In the lab, Cu2GeS4Zn (orthorhombic wurtz-stannite, Pmn21) shows a density of 4.35 g/cm³ (calculated from X-ray cell). According to r2SCAN+rVV10, kesterite-type Cu2GeS4Zn has a crystallographic density D_x of 4.46 g cm⁻³, a signed distance to the hull of all other phases (positive above) of -7 meV/atom and a crystal binding energy relative to isolated atoms of 3.86 eV/atom.
At the DFT (r2SCAN) level, GaNbZr (No. 194) shows a crystallographic density D_x of 7.67 g cm⁻³, a signed distance to the hull of all other phases (positive above) of 60 meV/atom, a crystal binding energy relative to isolated atoms of 5.44 eV/atom and a DOS(E_F) of 0.42 per eV per atom.
According to DFT (r2SCAN), As2Mg (No. 98) has a crystallographic density D_x of 3.98 g cm⁻³, a signed distance to the hull of all other phases (positive above) of 46 meV/atom and a crystal binding energy relative to isolated atoms of 2.91 eV/atom.
According to DFT (r2SCAN), Cu3Gd3Sb4 (No. 220) has a crystallographic density D_x of 8.55 g cm⁻³, a signed distance to the hull of all other phases (positive above) of -3 meV/atom and a crystal binding energy relative to isolated atoms of 4.21 eV/atom.
At the DFT (r2SCAN) level, IrSnY (No. 62) shows a crystallographic density D_x of 10.43 g cm⁻³, a signed distance to the hull of all other phases (positive above) of -73 meV/atom, a crystal binding energy relative to isolated atoms of 5.74 eV/atom and a DOS(E_F) of 0.47 per eV per atom.
At the DFT (r2SCAN) level, CGa2Nb3 (No. 213) shows a crystallographic density D_x of 8.13 g cm⁻³, a signed distance to the hull of all other phases (positive above) of 30 meV/atom, a crystal binding energy relative to isolated atoms of 5.95 eV/atom and a DOS(E_F) of 0.26 per eV per atom.
According to DFT (r2SCAN), Co5Si3 (P63/mcm) has a crystallographic density D_x of 7.20 g cm⁻³, a signed distance to the hull of all other phases (positive above) of 47 meV/atom, a crystal binding energy relative to isolated atoms of 5.02 eV/atom and a DOS(E_F) of 0.59 per eV per atom.
In experiments on GdLiMo2O8 (scheelite, I41/a), the density is 5.25 g/cm³ (single crystal, X-ray). According to r2SCAN+U, GdLiMo2O8 (No. 82) has a crystallographic density D_x of 5.38 g cm⁻³ and a signed distance to the hull of all other phases (positive above) of 5 meV/atom.
At the DFT (r2SCAN) level, L11 CuNi (No. 166) shows a crystallographic density D_x of 9.33 g cm⁻³, a signed distance to the hull of all other phases (positive above) of 39 meV/atom, a crystal binding energy relative to isolated atoms of 4.23 eV/atom and a DOS(E_F) of 0.58 per eV per atom.
At the r2SCAN+rVV10 level, BaTe3 (No. 113) shows a crystallographic density D_x of 6.16 g cm⁻³, a signed distance to the hull of all other phases (positive above) of -10 meV/atom and a crystal binding energy relative to isolated atoms of 3.52 eV/atom.
According to DFT (r2SCAN), CuGa4Mn5 (No. 123) has a crystallographic density D_x of 7.29 g cm⁻³, a signed distance to the hull of all other phases (positive above) of 38 meV/atom, a crystal binding energy relative to isolated atoms of 3.32 eV/atom and a DOS(E_F) of 0.40 per eV per atom.
According to r2SCAN+U+rVV10, Cs6Na2MnW6O24·12H2O (No. 166) has a crystallographic density D_x of 4.44 g cm⁻³ and a signed distance to the hull of all other phases (positive above) of 7 meV/atom.
According to DFT (r2SCAN), Th3Pd2Ge4 (C2/m) has a crystallographic density D_x of 10.06 g cm⁻³, a signed distance to the hull of all other phases (positive above) of -26 meV/atom, a crystal binding energy relative to isolated atoms of 5.53 eV/atom and a DOS(E_F) of 0.38 per eV per atom.
At the r2SCAN+U level, Mn2V3O8 (P63) shows a crystallographic density D_x of 4.49 g cm⁻³ and a signed distance to the hull of all other phases (positive above) of 38 meV/atom.
According to DFT (r2SCAN), CaO6V2 (No. 12) has a crystallographic density D_x of 3.56 g cm⁻³ and a crystal binding energy relative to isolated atoms of 5.97 eV/atom.
Measurements on CrF3 (rhombohedral, R-3c) find a density of 3.8 g/cm³. According to r2SCAN+U, CrF3 (Imma) has a crystallographic density D_x of 3.62 g cm⁻³ and a signed distance to the hull of all other phases (positive above) of 12 meV/atom.
At the r2SCAN+rVV10 level, BaSSe2 (No. 4) shows a crystallographic density D_x of 5.07 g cm⁻³, a signed distance to the hull of all other phases (positive above) of 1 meV/atom and a crystal binding energy relative to isolated atoms of 3.96 eV/atom.
According to DFT (r2SCAN), BaF5La (No. 129) has a crystallographic density D_x of 5.67 g cm⁻³, a signed distance to the hull of all other phases (positive above) of 17 meV/atom and a crystal binding energy relative to isolated atoms of 5.84 eV/atom.
In experiments on Cu2S3Sn (Cc), the density is 4.708 g/cm³ (monoclinic, single crystal, X-ray density). According to r2SCAN+rVV10, mohite (Cu2S3Sn) has a crystallographic density D_x of 4.80 g cm⁻³, a signed distance to the hull of all other phases (positive above) of 21 meV/atom and a crystal binding energy relative to isolated atoms of 3.92 eV/atom.
According to DFT (r2SCAN), Fe2GaSi (No. 225) has a crystallographic density D_x of 7.89 g cm⁻³, a signed distance to the hull of all other phases (positive above) of 172 meV/atom, a crystal binding energy relative to isolated atoms of 4.24 eV/atom and a DOS(E_F) of 0.57 per eV per atom.
According to DFT (r2SCAN), inverse Heusler CoFe2Ga has a crystallographic density D_x of 8.49 g cm⁻³, a signed distance to the hull of all other phases (positive above) of 69 meV/atom, a crystal binding energy relative to isolated atoms of 4.34 eV/atom and a DOS(E_F) of 0.69 per eV per atom.
According to r2SCAN+rVV10, RuTe3V (No. 11) has a crystallographic density D_x of 7.03 g cm⁻³, a signed distance to the hull of all other phases (positive above) of 256 meV/atom, a crystal binding energy relative to isolated atoms of 4.07 eV/atom and a DOS(E_F) of 0.40 per eV per atom.
When K2S2 (P-62m) is measured, the density is 1.973 g/cm³. According to r2SCAN+rVV10, K2S2 (P-62m) has a crystallographic density D_x of 1.98 g cm⁻³, a signed distance to the hull of all other phases (positive above) of -30 meV/atom and a crystal binding energy relative to isolated atoms of 3.12 eV/atom.
According to DFT (r2SCAN), WC-type SZr has a crystallographic density D_x of 5.72 g cm⁻³, a signed distance to the hull of all other phases (positive above) of -196 meV/atom and a DOS(E_F) of 0.07 per eV per atom.
According to r2SCAN+rVV10, Al11NO15 (No. 1) has a crystallographic density D_x of 3.71 g cm⁻³, a signed distance to the hull of all other phases (positive above) of 60 meV/atom and a crystal binding energy relative to isolated atoms of 6.47 eV/atom.
At the DFT (r2SCAN) level, CrOs3 (No. 194) shows a crystallographic density D_x of 19.11 g cm⁻³, a signed distance to the hull of all other phases (positive above) of 60 meV/atom, a crystal binding energy relative to isolated atoms of 6.90 eV/atom and a DOS(E_F) of 0.83 per eV per atom.
According to DFT (r2SCAN), Mg3Ni (P42/mnm) has a crystallographic density D_x of 2.79 g cm⁻³, a signed distance to the hull of all other phases (positive above) of 36 meV/atom, a crystal binding energy relative to isolated atoms of 2.50 eV/atom and a DOS(E_F) of 0.56 per eV per atom.
At the r2SCAN+rVV10 level, Hg3Bi4Sb2 (P-3m1) shows a crystallographic density D_x of 9.98 g cm⁻³, a signed distance to the hull of all other phases (positive above) of 36 meV/atom, a crystal binding energy relative to isolated atoms of 1.95 eV/atom and a DOS(E_F) of 0.23 per eV per atom.
According to DFT (r2SCAN), IrLi5Zn2 (No. 166) has a crystallographic density D_x of 4.91 g cm⁻³, a signed distance to the hull of all other phases (positive above) of 19 meV/atom, a crystal binding energy relative to isolated atoms of 2.43 eV/atom and a DOS(E_F) of 0.36 per eV per atom.
At the DFT (r2SCAN) level, FePt2 (No. 141) shows a crystallographic density D_x of 17.09 g cm⁻³, a signed distance to the hull of all other phases (positive above) of 5 meV/atom, a crystal binding energy relative to isolated atoms of 5.65 eV/atom and a DOS(E_F) of 0.65 per eV per atom.
At the DFT (r2SCAN) level, CsO3P (No. 14) shows a crystallographic density D_x of 3.77 g cm⁻³, a signed distance to the hull of all other phases (positive above) of -74 meV/atom and a crystal binding energy relative to isolated atoms of 4.97 eV/atom.
According to DFT (r2SCAN), Mn2Na4O5 (No. 70) has a crystallographic density D_x of 3.61 g cm⁻³, a signed distance to the hull of all other phases (positive above) of -29 meV/atom and a crystal binding energy relative to isolated atoms of 4.18 eV/atom.